Calculated properties

crystal  case  functional  remark  Pt 4f7/2 BE (vs. E_F, one-point calibration to experiment) [eV]  XPS chemical shift of Pt 4f7/2 from the substrate component [eV]
bare Pt(111)  surface Pt atom (bonded to H and 9 Pt, and to 2 B of the adsorbate; 0.2 Å above the adsorbate-free surface's top heavy atom) beside reacted B2H6 (split into B2H3 (on Pt) and 3 × H (on Pt)), coverage 0.94 per nm²  RPBE ΔSCF on r2SCAN+rVV10 geometries  its lab check passed, but had no case like this; other products may be lower  72.00  0.94